[HSE] HfO2 in Pca21, Cr migration by the interstitial mechanism, path: the lowest for long-range travel along one line, charge 0 (remark: a change of spin could lower the barrier; the supercell may bias an open shell's anisotropy; not checked against measurements): slope of the migration barrier with tensile biaxial strain in the (001) plane = -200 meV/%, slope of the migration barrier with tensile strain under uniaxial stress along [100] = -134 meV/%